DFT results

Formula  Space group  Method  Result
Ho3CuGeS7  P63  r2SCAN  B0 68 GPa
Tl3CaMn2Cl9  P-3m1  r²SCAN+U+rVV10  absolute local spin moment on Mn including SOC 4.43 Bohr magnetons
Sc4Ru3Ga  R-3m  r2SCAN  E_form -0.65 eV per atom
Ti3TaMn8  P3m1  r2SCAN  resistivity × MFP, worst axis 65.0 ×10⁻¹⁶ Ω m²
C10H8F3NO3S  P21  r²SCAN+rVV10  conduction-band effective mass at 14° from [10−1] 3.4 m_0; electron mass parallel to the b-axis 5.8 m_0; conduction-band effective mass at 21° from [101] 6.3 m_0
Y4Ti3GeO14  R-3m  r2SCAN  in-plane electron effective mass m*ab 2.4 m_0; electron mass parallel to the c-axis 1.9 m_0
Ta2Rh5Ge  Pbam  r2SCAN  electron occupation of the 4p subshell per germanium atom 2.9; Ge 4p-band center vs. EF (occupied states) -5.13 eV
Sr2MgPt3Ga4  P-4m2  r2SCAN  cell volume per atom 20.4 A^3/atom
CaMg2Cu4  I4/mmm  r2SCAN  reflectivity for light of wavelength 450 nm 61 %; reflectivity for light of wavelength 550 nm 76 %; reflectivity for light of wavelength 633 nm 81 %; reflectivity for light of wavelength 650 nm 82 %
La4BiSbTe2  P2/m  r²SCAN+rVV10  stiffness matrix element C46 22.6 GPa
DyAl3  Pm-3m  r2SCAN  imaginary dielectric function ε2 (interband only) at 0.5 eV 3.5; imaginary dielectric function ε2 (interband only) at 0.75 eV 6.4; imaginary dielectric function ε2 (interband only) at 1 eV 12; imaginary dielectric function ε2 (interband only) at 1.25 eV 15; imaginary dielectric function ε2 (interband only) at 1.5 eV 16; imaginary dielectric function ε2 (interband only) at 2 eV 34
Nb3WSe8  Cm  r²SCAN+rVV10  shortest W–Se bond length 2.53 Å; shortest Nb–Se bond length 2.57 Å
MAB phase manganese aluminum boride  -  r2SCAN  unscreened plasma energy of the conduction electrons 3.83 eV; minimum Drude plasma frequency over polarization directions 3.52 eV; lowest plasmon excitation energy 23.19 eV; opaque-surface solar absorptance α_sol 48 %; daylight transmission at 10 nm thickness 31 %; spectral width of the hyperbolic regime 0.00 eV
CePdI6  P-31m  r²SCAN+rVV10  absolute local spin moment on Ce including SOC 0.23 Bohr magnetons; absolute local spin moment on Pd including SOC 0.82 Bohr magnetons
barium zirconium sulfide  Cc  r²SCAN+rVV10  shortest Zr–S bond length 2.50 Å; shortest Ba–S bond length 3.20 Å
La3Pt3Si7  Amm2  r2SCAN  ratio of absorption cross-section to particle volume for a small sphere suspended in water at wavelengths of 400 to 700 nm 15 μm²/μm³; ratio of absorption cross-section to particle volume for a small sphere suspended in water at wavelengths of 700 to 1350 nm 5.5 μm²/μm³